When an ultrathin sheet of Hf2 S1 Se2 Te1 (Pm) (2 layers) is calculated with LDA (remark: doubtful), the work function is 5.1 eV.
When Cd1 Mg2 O6 Zn3 (R3) is calculated with SevenNet-l3i5 (machine-learned potential), the volume is 13 Å³ per atom.
When Ag1 Se2 Te1 (I4/mmm) is calculated with PET-OMAD-S (machine-learned potential), the shear modulus (Hill average) is 19.82 GPa, the Young's modulus (Hill average) is 53.95 GPa, the highest zone-centre vibration of the computed cell is 155.9 cm⁻¹, the Poisson's ratio (Hill average) is 0.361, the longitudinal speed of sound in a polycrystal is 3.558 km/s and the transverse speed of sound in a polycrystal is 1.661 km/s.
We ran GGA-PBEsol on the Pd1 Sn4 (110) surface (Ccce) (8.4 Å film) and found that its work function is 4.3 eV.
We ran GGA-PBE on the ε-titanium(II) hydride (101) surface (I4/mmm) (10.1 Å film) and found that its work function is 4.1 eV.
We ran GGA-PBEsol on a neutral interstitial C atom in Cu1 Pd3 (I4/mmm) (32-atom cell) (remark: doubtful) and found that its density of states within about 0.4 eV of the Fermi level is 0.878 states/eV per atom.
We ran GGA-PBEsol on neutral antisite Ru on the Lu sublattice in Lu1 Ru2 Si2 (I4/mmm) (25-atom cell) and found that its density of states within about 0.4 eV of the Fermi level is 0.522 states/eV per atom.
We ran GGA-PBEsol on a neutral interstitial Cu atom in Hf1 O8 Ti2 Zr1 (I-4) (24-atom cell) (remark: doubtful) and found that its net spin moment of the cell is 0.316 μB and its largest spin moment on one atom is 0.232 μB.
When the cubic strontium difluoride (110) surface (Fm-3m) (10.4 Å film) is calculated with PW91, the electron affinity is 1.1 eV.
We ran LDA on the Ba1 Pt1 Si3 (100) surface (I4mm) (8.8 Å film) (remark: doubtful) and found that its density of states within about 0.2 eV of the Fermi level is 0.376 states/eV per atom.
When Ga1 Ru3 (I4/mmm) is calculated with r²SCAN+rVV10, the density of states within about 0.2 eV of the Fermi level is 1.114 states/eV per atom and the mean Fermi velocity is 3.687 10⁵ m/s.
We ran PET-OMat-S (machine-learned potential) on the β-tritin tetranitride (0001) surface (P63/m) (6.9 Å film) and found that its surface energy is 1.5 J/m².
When Ca2 Hf4 O12 Sn1 Zn1 (Immm) is calculated with GGA-PBE (remark: doubtful: it includes the strain energy of another functional's geometry), the energy of mixing from SnZn3Hf4O12 and SnCa3Hf4O12 in the Im-3 structure is -0.828 meV/atom.
We ran PET-OMAD-S (machine-learned potential) on the (010) surface of Ga2AsP (Cm) (17.6 Å film) and found that its surface energy is 0.7 J/m².
We ran GGA-PBE on orthorhombic strontium zirconium oxide (Pnma) and found that its lattice constant a is 5.882 Å, its lattice constant b is 8.264 Å and its lattice constant c is 5.830 Å. Experiment gives it a = 4.101 Å (perovskite, on the paper's own axes).
We ran GGA-PBEsol on Al (C2/m) and found that its density of states within about 0.4 eV of the Fermi level is 0.407 states/eV per atom.
When the α-gallia (0001) surface (6.7 Å film) is calculated with MACE-MPA-0+D3(BJ) (machine-learned potential), the surface energy is 1.3 J/m².
When a neutral S vacancy in S1 Ta1 Te1 (I-4m2) (24-atom cell, from the pure elements) is calculated with r²SCAN, the formation energy is 3.7 eV.
When BaSrCa4F12 (C2/m) is calculated with LDA, the formation energy is -4.2 eV per atom.
When the (0001) surface of hexagonal La2O3 (P-3m1) (6.2 Å film) is calculated with PBE+D3, the electron affinity is 1.7 eV. When La2O3 (P-3m1) is measured, the electron affinity is 1.9 eV.
When Ga1 S2 Sb3 Se2 Te2 (Cm) is calculated with rev-vdW-DF2, the volume is 27 Å³ per atom.
We ran GGA-PBEsol on the (10-11) surface plane of Li6TeO6 (lithium orthotellurate) (R-3) (10.0 Å film) (remark: doubtful: it includes the strain energy of another functional's geometry) and found that its surface energy is 0.5 J/m².
When the (100) surface of CoNi2 (C2/m) (6.0 Å film) is calculated with GGA-PBEsol, the magnetic moment is 1.0 μB per atom.
When an ultrathin sheet of Hf1 Se1 Te1 (P3m1) (3 layers) is calculated with r²SCAN+rVV10, the density of states within about 0.2 eV of the Fermi level is 0.144 states/eV per atom.
We ran GGA-PBE on the (100) surface of NaBiSSe (Pmn21) (6.3 Å film) and found that its ionization energy is 4.5 eV.
We ran optB86b-vdW on a thin (001)-oriented layer of Ge6 Nb1 Ta2 (about 14 Å thick ({0001} on the underlying hexagonal axes), with W for the outermost Ta) and found that its work function is 4.8 eV.
When the Al1 Ga1 O3 (11-20) surface (R3c) (4.9 Å film) is calculated with PBE+D4 (remark: doubtful: it includes the strain energy of another functional's geometry), the surface energy is 2.0 J/m².
When a substitutional S impurity at the Se site in Cu2 Se2 Tl1 (I4/mmm) (10% S) is calculated with LAK, the density of states within about 0.4 eV of the Fermi level is 0.494 states/eV per atom.
We ran PW91 on PtPI (P3m1) and found that its theoretical band gap is 0.0 eV.
When LaY5Nb2O14 (C2/m) is calculated with rSCAN (remark: doubtful: it includes the strain energy of another functional's geometry), the energy of mixing from La3NbO7 and Y3NbO7 in the Cmcm structure is -17.98 meV/atom.
We ran PET-OMat-S (machine-learned potential) on the K1 S2 Y1 (11-20) surface (R-3m) (10.1 Å film) and found that its surface energy is 0.7 J/m².
We ran GGA-PBEsol on N substituting for C in HfZrC2 (R-3m) (1 in 14) and found that its lattice constant a is 3.275 Å, its lattice constant c is 16.04 Å, its mean distance from the doped site to its 6 nearest neighbours is 2.317 Å and its change in volume per atom is -0.434 %.